Calculated properties

1. hydroxylated α-cristobalite SiO2(101) (single silanols, 4.9 OH/nm²), gain peak (mostly the O-H stretch of OH bonded to Hf and Si) in the infrared difference spectrum (after less before, reacting groups only, field normal to the surface, 20 cm-1 line width) of the step O-HfCl3* + MeNH2 → O-HfCl2(NHMe)* + HCl (earlier: HfCl4 binds at O-H and loses Cl as HCl), cell area 1.6 nm²: r2SCAN+rVV10 (remark: not checked against measurements; the product may have lower forms) infrared intensity gained (per cell, as that of one line of the same height) 15 km/mol
2. silicon (100)-(2×1) surface with one OH group and one hydrogen atom per dimer and the groups lined up on one side of the row, gain peak (mostly the twist of CH2 bonded to C and N) in the infrared difference spectrum (after less before, reacting groups only, field normal to the surface, 20 cm-1 line width) of the step O-H* + Hf(NEtMe)4 → O-Hf(NEtMe)3* + HNEtMe, cell area 1.2 nm²: r2SCAN+rVV10 (remark: not checked against measurements; the product may have lower forms) infrared intensity gained (per cell, as that of one line of the same height) 6.7 km/mol
3. amorphous HfO2 with 6.7 OH per nm², gain peak (mostly the O-H stretch of weakly hydrogen-bonded OH bonded to two Hf) in the infrared difference spectrum (after less before, reacting groups only, field normal to the surface, 20 cm-1 line width) of the step O-H* + O-HfCl3* → (O)2HfCl2* + HCl (earlier: HfCl4 binds at O-H and loses Cl as HCl), 1.2 nm² cell: r2SCAN+rVV10 (remark: not checked against measurements; one small patch, and a learned potential made the glass; the product may have lower forms) infrared intensity gained (per cell, as that of one line of the same height) 76 km/mol
4. clean (0001) surface of ruthenium, gain peak (mostly the bend of CH bonded to two C, Pt and Ru; the higher in wavenumber of 2 such) in the infrared difference spectrum (after less before, reacting groups only, field normal to the surface, 20 cm-1 line width) of the step Pt(MeCp)Me3 → C9H15Pt* + H* (Pt(MeCp)Me3 dissociates at a C-H bond of the ring's methyl), cell area 1.0 nm²: r2SCAN+rVV10 (remark: not checked against measurements; the product may have lower forms) infrared intensity gained (per cell, as that of one line of the same height) 1.3 km/mol
5. amorphous InGaZnO4 slab bearing 6.9 OH per square nanometer of surface, gain peak (mostly the O-H stretch of hydrogen-bonded OH bonded to two Zn) in the infrared difference spectrum (after less before, reacting groups only, field normal to the surface, 20 cm-1 line width) of the step O-H* + Si(OEt)4 → O-Si(OEt)3* + EtOH, cell area 1.2 nm²: r2SCAN+rVV10 (remark: not checked against measurements; one small patch, and a learned potential made the glass; the product may have lower forms) infrared intensity gained (per cell, as that of one line of the same height) 100 km/mol
6. hydroxylated monoclinic ZrO2(001), with 7.5 bridging OH per nm², gain peak (mostly the umbrella of CH3 bonded to Si) in the infrared difference spectrum (after less before, reacting groups only, field normal to the surface, 20 cm-1 line width) of the step O-H* + SiMe3(NMe2) → O-SiMe3* + HNMe2, 1.1 nm² cell: r2SCAN+rVV10 (remark: not checked against measurements; the product may have lower forms) infrared intensity gained (per cell, as that of one line of the same height) 18 km/mol